Calculations on trigonal CdZnSeTe (11-20) in P3m1 (film thickness 6.4 Å) with revPBE yield an ionization potential of 5.4 eV. With TPSS, we obtain for the (11-20) surface of ScAlN2 in P3m1 (10.0 Å film) an ionization potential of 4.1 eV. Calculations on a two-dimensional crystal of 1T-HfSe2 (2-layer stack) with PBE+D3(BJ) yield an ionization potential of 5.4 eV. Calculations on a two-dimensional crystal of trigonal zirconium tin selenide (ZrSn3Se8) in P-3m1 (1 monolayer) with r²SCAN+D3(BJ) yield an ionization potential of 6.4 eV. Calculations on chalcopyrite AgGaSe2 (110) (film thickness 8.4 Å) with HSE yield an ionization potential of 6.3 eV. Experiment gives CdS (P63mc) an ionisation energy of 7.21 eV. With PBE+D3(BJ), we obtain for the (10-10) surface of wurtzite CdS in P63mc (7.1 Å film) an ionization potential of 5.9 eV. With r²SCAN+D3(BJ), we obtain for the (11-20) surface of In2GaAlN4 in P3m1 (6.7 Å film) an ionization potential of 5.6 eV. Calculations on orthorhombic GeSiO4 (110) in C2221 (film thickness 5.1 Å) with GGA-PBE yield an ionization potential of 8.4 eV. With rev-vdW-DF2, we obtain for a two-dimensional crystal of orthorhombic SnGeSe2 in Pmc21 (3-layer stack) (remark: doubtful) an ionization potential of 4.9 eV. Measurements on MgO (Fm-3m) find an ionisation energy of 6.7 eV (MIES). With GGA-PBE, we obtain for wurtzite MgO (10-10) in P63mc (film thickness 11.5 Å) an ionization potential of 5.4 eV. With GGA-PBEsol, we obtain for the (101) surface of tetragonal sodium indium telluride (NaInTe2) in I4/mcm (film thickness 8.1 Å) an ionization potential of 5.0 eV. With PBE+D3(BJ), we obtain for rhombohedral MgSiN2 (11-20) in R3m (film thickness 6.2 Å) an ionization potential of 5.0 eV.